Ga-Zn-O in the amorphous phase (Ga:Zn at. ratio 1:5), H atom (neighbours Ga at 1.64 Å (which has 3 O), Zn at 1.72 Å (3 O); nearest O at 2.56 and 2.75 Å) at an O vacancy holding one H (charge +1; as H on metal; the missing O was bonded to 1 Ga and 3 Zn; nearest metals Ga at 1.7 Å, Zn at 2.0 Å, Zn at 2.3 Å, Zn at 2.4 Å and Zn at 3.4 Å); HSE06 on r²SCAN geometries (remark: such values missed their lab check, which had only other elements; a learned potential made the glass); ²H quadrupole coupling C_Q (eQV_zz/h) 0.067 MHz; quadrupole asymmetry parameter η 0.45